{"compound": "Pd₂B", "space_group": "#60", "method": "DFT-r2SCAN", "formation energy [eV per atom]": -0.27}
{"compound": "YCuTe2", "space_group": "P3m1", "method": "DFT-HSE06", "total magnetic moment per atom [μB/atom]": 0.00}
{"compound": "ordered Hg₀.₂₅Cd₀.₇₅", "space_group": "#221", "system": "(111) face", "method": "DFT-r2SCAN", "vacuum work function [eV]": 4.02}
{"compound": "Li13Ni6Ge5O21F3", "space_group": "Cm", "method": "DFT-r2SCAN", "total magnetic moment per atom [μB/atom]": 0.00}
{"compound": "Mg₂TiN₂F₂", "space_group": "#166", "method": "HSE06+D3", "dS/dΩ of the strongest Raman line with ω > 50 cm⁻¹ (HSE06) [10⁻⁹ per cm and steradian]": 501.2, "HSE06 Raman efficiency summed over all non-longitudinal modes above 50 cm⁻¹ [10⁻⁹ per cm and steradian]": 1405.9, "fraction of the total integrated Raman intensity in the strongest peak (HSE06) [%]": 36, "frequency of the highest optical mode at Γ calculated with the HSE06 hybrid functional, neglecting LO–TO splitting [cm-1]": 754}
{"compound": "BaCa2MgCd5AsP5", "space_group": "Cm", "system": "carriers: electrons", "method": "HSE06 with spin-orbit coupling where it matters, over all directions", "electron band mass [m_e]": 0.14}
{"compound": "Pb4Bi3Fe2Cr3O16", "space_group": "Cm", "method": "r²SCAN+U", "bulk modulus B_0 [GPa]": 78}
{"compound": "Ca7LaPt2", "space_group": "C2/m", "system": "(001) surface", "method": "DFT-r2SCAN", "vacuum work function [eV]": 2.84}
{"compound": "V₇SbO₂₀", "space_group": "#1", "method": "r²SCAN+rVV10", "frequency of the lowest-lying optical mode [cm-1]": 83, "frequency of the highest optical mode at the Γ point (LO–TO splitting included) [cm-1]": 1011}
{"compound": "K2Cu3Se3", "space_group": "Cmcm", "method": "r²SCAN+rVV10", "formation energy [eV per atom]": -0.61}
{"compound": "Li₂Zn₂Mo₂O₉", "space_group": "#165", "system": "(10-14) face", "method": "DFT-r2SCAN", "specific surface energy [J m-2]": 0.63}
{"compound": "CaScAsF₂", "space_group": "#186", "method": "DFT-r2SCAN", "V/N [Å3/atom]": 17.0}